DFT-PBEsol predicts that Au5Ba2Sb2As (No. 115) has a computed bandgap energy of 0.0 eV.